{"compound": "Zn6CuZr2", "space_group": "P6/mmm", "method": "SG4", "remark": "without LO-TO splitting", "ω_max(Γ) [cm-1]": 260}
{"compound": "AcAgOSe", "space_group": "P4/nmm", "method": "DFT-PBEsol", "electron band mass [m_0]": 0.17}
{"compound": "In2AlP3", "space_group": "P-3m1", "system": "-3% biaxial strain in the (0001) plane", "method": "WC", "calculated energy band gap [eV]": 0.0}
{"compound": "IrLiTe2", "space_group": "R-3m", "method": "DFT (r2SCAN)", "formation energy from the elements [eV per atom]": -0.5}
{"compound": "YCaC4", "space_group": "Cmmm", "system": "+3% uniaxial strain along [001], other dimensions held", "method": "DFT (LDA)", "near-Fermi-level density of states (DOS, window half-width ≈ 0.2 eV) [states/eV per atom]": 0.164}
{"compound": "Na3TaO4", "space_group": "C2/m", "method": "v2-sregTM", "remark": "doubtful", "directionally averaged hole effective mass (harmonic mean) [m_0]": 1.557}
{"compound": "In3Sn", "space_group": "Pmmn", "method": "DFT-PBEsol", "remark": "doubtful", "near-Fermi-level density of states (DOS, window half-width ≈ 0.2 eV) [states/eV per atom]": 0.455}
{"compound": "ordered Mg0.5Cd0.25Zn0.25O", "space_group": "I-42m", "system": "+2.4% biaxial strain in the (001) plane", "method": "DFT (r2SCAN)", "remark": "without LO-TO splitting", "ω_max(Γ) [cm-1]": 521}